We ran r2SCAN+rVV10 on Hg9Zn11Se16S4 [I-4] and found that its average volume per atom is 24.4 A^3/atom.
We ran r2SCAN meta-GGA on Ta4WCN4 [C2, No. 5] and found that its average volume per atom is 10.7 A^3/atom.